## 3R-AgCoO2, temperature: 300
r²SCAN+U results
largest principal value of the r2SCAN+U BTE lattice thermal conductivity tensor at room temperature: 97.67 W/(m K)
smallest eigenvalue of the κ_lat tensor (r2SCAN+U, T = 300 K): 41.82 W/(m K)
κ_L,max/κ_L,min (r2SCAN+U, 300 K): 2.3
average κ_L at room temperature without isotope scattering (r2SCAN+U, phonon BTE): 80.20 W/(m K)
mean relative phonon linewidth at room temperature (r2SCAN+U): 0.4 %
off-diagonal share of the phonon thermal conductivity at room temperature in an r2SCAN+U BTE calculation: 0.0 %

## KNi2CoO6 [P-31m, no. 162], temperature: 300
r²SCAN+U results
largest principal value of the r2SCAN+U BTE lattice thermal conductivity tensor at room temperature: 51.31 W/(m K)
smallest eigenvalue of the κ_lat tensor (r2SCAN+U, T = 300 K): 2.18 W/(m K)
κ_L,max/κ_L,min (r2SCAN+U, 300 K): 23.5
average κ_L at room temperature without isotope scattering (r2SCAN+U, phonon BTE): 37.75 W/(m K)
mean relative phonon linewidth at room temperature (r2SCAN+U): 0.6 %
r2SCAN+U BTE 4ph share of heat-carrying phonon scattering at room temperature: 9 %